Crystal	Symmetry	Case	Functional	Remark	Result
CsNaZnS2	C2/c	-3% uniaxial strain along [100]	HSE06	-	electron effective mass m* 0.27 m_e
PdPtCoTe6	P312	-	RPA@r2SCAN	doubtful: it includes the strain energy of another functional's geometry	formation energy from the elements -0.31 eV per atom